Computed values

GaP (F-43m, No. 216), substitutional Ti on the Ga sublattice at an anti-phase boundary on (110), translated along the interface relative to the ideal geometry, total charge +1 by HSE06 on r²SCAN geometries (VASP) (remark: not checked against measurements) => segregation energy at the site closest to the fault plane (negative = bound) 0.545 eV, ΔE_seg (most favorable site near the fault, negative = segregation favored) -0.061 eV
clean Ru(0001), reaction Ru(EtCp)(NC4H4) → Ru(EtCp)* + NC4H4* (Ru(EtCp)(NC4H4) = (ethylcyclopentadienyl)(pyrrolyl)ruthenium) at a full inhibitor layer of bis(dimethylamino)dimethylsilane (bound by SiMe2(NMe2)2 → SiC6H17N2* + ½ H2; 1.9 per nm²), less one molecule per cell,, supercell area of 1.57 nm² by rev-vdW-DF2//r²SCAN+rVV10 (remark: not checked against measurements; an unconfirmed saddle) => apparent barrier (transition state vs. separated reactants) -0.01 eV, activation barrier from the adsorbed state 1.29 eV, ΔETS = ETS(with inhibitor) − ETS(without inhibitor), best site on each surface 3.15 eV
amorphous In-Zn oxide (In:Zn = 1:2), Zn atom (bonded to 5 O at 1.94 to 2.22 Å), defect-free, quenched sample 1 by r2SCAN (remark: such values missed their lab check; a learned potential made the glass) => ⁶⁷Zn NMR quadrupolar coupling parameter C_Q -29.0 MHz, electric field gradient asymmetry parameter 0.86
hydroxylated α-Al2O3(0001) (15.3 bridging OH/nm²), ordered monolayer of the silanetriol C10H7F17O3Si (O-H* + R-Si(OH)3 → O-Si(OH)2R* + H2O, R = 1H,1H,2H,2H-perfluorodecyl) by rev-vdW-DF2 (remark: not checked against measurements; the silanes aren't cross-linked; a small difference, which magnifies errors) => grafting energy per additional molecule between grafting densities of 2.56 and 3.41 nm⁻² (negative = favourable) -0.8 eV
interstitial H near the interface of amorphous Al2O3 on amorphous InGaZnO4, 2.1 Å into the amorphous InGaZnO4 from interface 1, bonded to 1 O at charge +1, bonded to 1 Zn at charge -1 by HSE06 (remark: one site in one model; one charge is only metastable; this method missed its lab check; includes rebonding) => charge transition level above the a-InGaZnO4 VBM for 0 → +1, at the fixed geometry of the initial charge state 0.09 eV, Franck-Condon relaxation energy in charge state +1 after the vertical transition from 0 6.00 eV, configuration coordinate displacement ΔQ for the +1/0 transition 12.9 amu^½ Å
amorphous ternary oxide containing gallium and zinc in a mole ratio of 1 to 1, Ga atom (neighbours O at 1.82, 1.85, 1.86 and 1.93 Å; nearest metal Ga at 2.83 Å; 4.56 Å from the defect) at an O vacancy (charge +1; the missing O was bonded to 2 Ga and 1 Zn; nearest metals Ga at 1.8 Å, Zn at 2.1 Å, Ga at 2.6 Å, Zn at 3.2 Å and Ga at 3.5 Å) by LAK on r²SCAN geometries (remark: not checked against measurements; a learned potential made the glass; the isotropic part lacks core polarization; this form is never the stable one in HSE06) => isotropic hyperfine coupling a_iso of gallium-69 87.7 MHz, principal hyperfine parameter Aii(⁶⁹Ga), smallest by absolute value 83.8 MHz, gallium-69 principal hyperfine parameter A of intermediate magnitude 84.0 MHz, ⁶⁹Ga hyperfine principal value (largest in magnitude) 95.3 MHz
α-quartz SiO2 (P3221, No. 154), Al-S pair (Al_Si–S_O), charge +1, atom: S with 1 O at 1.79 Å and 1 Si at 2.18 Å, part of the defect by PBEsol ΔSCF on r²SCAN geometries (remark: such values missed their lab check, which had only other elements; less sure, as charge may have moved towards the hole) => S 2p core-level shift with respect to S_O in the 0 charge state 2.61 eV
production of NCO⁻ plus Hf(NCO)2 by dissociative attachment of a free electron to vapor-phase Hf(NCO)3 by r²SCAN-D4//ωB97X-D3(BJ) (remark: not checked against measurements) => Eth (thermochemical, 0 K) 2.13 eV
clean W(110), ordered monolayer of the phosphonic acid C4H11O3P (R-PO(OH)2 → RPO3* + H2, R = butyl), surface density 4.04 molecules per nm², 2 in each cell by BEEF-vdW on rev-vdW-DF2 geometries (remark: not checked against measurements) => ΔE_rxn per molecule (vs uncoated surface + gas, negative if favourable) -3.21 eV, substrate work function before coating 5.07 eV
4H-SiC (P63mc), Co on Si's site, 4H polytype, charge -2, spin 3/2, on the hexagonal site of Si, about C3v symmetry, nucleus: C with 4 Si at 1.87 to 1.90 Å, 4.77 Å from the atom with the most spin, mean of 9 alike by PBEsol on HSE06 geometries => isotropic ¹³C hyperfine coupling constant 3.74 MHz, dipolar ¹³C hyperfine coupling constant T (A∥ = a_iso + 2T) 0.62 MHz, Voronoi spin population of the atom 0.015 electrons
Si0.5Ge0.5(001)/SiO2 interface with Si0.5Ge0.5 pseudomorphically strained to Si, Si dangling bond (backed by two Si and one Ge, a model of the Pb1 centre) near the interface, 1.0 Å into the Si0.5Ge0.5 from interface 1, total charge +1, reaction: Si-H + H in a bond of the channel → bare Si + H2 by HSE06 (remark: one path at one site in one model; this method missed its lab check) => energy of the transition state measured from the separated neutral dangling bond, H2 gas molecule and hole at the top of the Si0.5Ge0.5 valence band 1.03 eV, final-state energy minus the summed energies of the lone neutral dangling bond, gas-phase H2 and a hole at the Si0.5Ge0.5 valence band edge 0.33 eV
amorphous In-Ga-Zn-O (In:Ga:Zn = 5:1:6), Zn atom (bonded to 4 O; 2.76 Å from the defect) at an O vacancy holding one H (charge +1; as H on metal; the missing O was bonded to 1 In, 1 Ga and 2 Zn; nearest metals Ga at 1.8 Å, Zn at 2.0 Å, In at 2.1 Å, Zn at 2.7 Å and Zn at 3.0 Å) by HSE06 on r²SCAN geometries (remark: such values missed their lab check; a learned potential made the glass) => ⁶⁷Zn NMR quadrupolar coupling parameter C_Q 25.6 MHz
wurtzite AlN (P63mc), vacancy of Al next to a vacancy of N, charge +3, spin 3/2, about Cs symmetry, nucleus: N with 4 Al at 1.89 Å, 2.88 Å from the atom with the most spin, mean of 2 alike by HSE06 (remark: a state with opposed spins is lower; the ground state is unsure) => atomic p spin population ρp (PAW sphere) 0.033 electrons
amorphous ternary oxide containing indium and gallium in a mole ratio of 1 to 1, O atom (bonded to 2 In and 2 Ga; to 2 In and 1 Ga without the defect; 3.44 Å from the defect) at an O vacancy holding one H (charge -1; as H on metal; the missing O was bonded to 1 In and 2 Ga; nearest metals In at 1.5 Å, Ga at 1.7 Å, Ga at 2.7 Å, Ga at 3.5 Å and In at 3.7 Å) by r2SCAN (remark: such values missed their lab check; a learned potential made the glass; metals trap two of the electrons, and in HSE06 such forms are almost never as stable as charge +1) => oxygen-17 quadrupolar coupling C_Q -2.31 MHz, electric field gradient asymmetry parameter 0.56
P21/c HfO2 with 12.5% of the cations replaced by Sc and 12.5% by Nb, fully relaxed, single Hf24Sc4Nb4O64 SQS by r²SCAN+rVV10 (remark: not checked against measurements) => smallest pseudocubic lattice constant 5.067 Å, bpc (apc ≤ bpc ≤ cpc) 5.164 Å, maximum pseudocubic lattice parameter 5.240 Å
diamond cubic Si (Fd-3m), B on Si's site next to N on Si's site, charge -1, spin 1/2, about C3v symmetry, nucleus: Si with 4 Si at 2.35 to 2.36 Å, 3.42 Å from the atom with the most spin, mean of 3 alike by HSE06 (remark: sensitive to the k-mesh; the isotropic part lacks core polarization) => ²⁹Si isotropic hf coupling (Axx + Ayy + Azz)/3 -54.7 MHz, anisotropic HF interaction constant b for ²⁹Si (defined by A∥ = a + 2b) -2.93 MHz